## Y2MgCa, slab cut parallel to the (110) plane, thickness ≈ 8 Å, indices referred to the ordered cell, Na substituted for the outermost Ca
HSE06 results
calculated energy gap: 0.00 eV